First-principles data

## NbPd14Al (P4/mmm), neutral Pd vacancy (site 2 of 5), 32-atom cell, from the pure elements
GGA-PBEsol results
defect formation energy: 1.47 eV

## monoclinic In₃PAs₂ (Pm), Fe_In (site 3 of 6), 16.7% Fe substitution
r²SCAN results
lattice constant a: 7.282 Å
lattice constant b: 4.217 Å
lattice constant c: 10.29 Å
mean distance from the doped site to its 4 nearest neighbours: 2.429 Å
change in volume per atom: -4.334 %

## intermetallic Ag₄In₅, (100) film, with a thickness of about 10 Å
HSE results
remark: doubtful
work function: 4.13 eV

## rhombohedral ordered Ga₁.₂₅Al₀.₇₅NP (R3m), C_N (site 2 of 4), substituted fraction x = 1/12
GGA-PBEsol results
remark: doubtful
net spin moment of the cell: 0.359 μB
largest spin moment on one atom: 0.055 μB

## monoclinic YCu₃P₂ (yttrium copper phosphide) (C2/m), (001) slab, d_slab = 19.0 Å
HSE results
density of states within about 0.2 eV of the Fermi level: 0.178 states/eV per atom

## GeSSe, As substituting for Se in a sheet, 12.5% As
HSE results
calculated widest gap near the Fermi level: 0.935 eV
calculated gap between filled and empty levels: 0.000 eV

## rhombohedral intermetallic La₄AgZn₂Al (R3̄m), Ga_Al, substituted fraction x = 1/4
SOGGA results
remark: doubtful: it includes the strain energy of another functional's geometry
substitution energy: -0.51 eV

## Y3NiCu2Al3 (P-62m), (10-10) surface, 18.0 Å film
r²SCAN results
calculated band gap: 0.00 eV

## (110)-oriented tetragonal intermetallic PtGaAl₄ surface (I4₁/amd), d_slab = 8.4 Å
r2SCAN+SOC results
calculated band gap: 0.00 eV

## trigonal intermetallic Nb₃MoCo₈ (P3m1), Nᵢ (q = 0), simulation box of 36 atoms
SOGGA results
density of states within about 0.4 eV of the Fermi level: 1.474 states/eV per atom
spin polarisation near the Fermi level: -12.58 %
net spin moment of the cell: 16.57 μB
largest spin moment on one atom: 1.137 μB

## tetragonal Sn₄Se₅ (tin selenide) (I4/m)
HSE results
density of states within about 0.4 eV of the Fermi level: 0.379 states/eV per atom

## (110)-oriented tetragonal intermetallic Ti₅Zn₄Al surface (P4/mmm), d_slab = 5.9 Å
GGA-PBEsol results
work function: 3.94 eV

## (010)-oriented orthorhombic intermetallic CoPd₂ surface (Immm), d_slab = 9.2 Å
MEAM (force field) results
surface energy: 1.95 J/m²

## Sc3S2 (R-3m)
HSE results
remark: doubtful: it includes the strain energy of another functional's geometry
energy of formation: -1.65 eV per atom

## tetragonal Rb₂RuCl₅Br (I4mm)
SevenNet-0 (machine-learned potential) results
elastic constant C44: 4.41 GPa
Poisson's ratio (Hill average): 0.349
longitudinal speed of sound in a polycrystal: 2.129 km/s
transverse speed of sound in a polycrystal: 1.024 km/s
elastic Debye temperature: 110.2 K

## tetragonal BeInAlSe₄ (beryllium indium aluminum selenide) (I4̄)
r2SCAN+D3(BJ) results
calculated widest gap near the Fermi level: 2.141 eV
calculated gap between filled and empty levels: 2.141 eV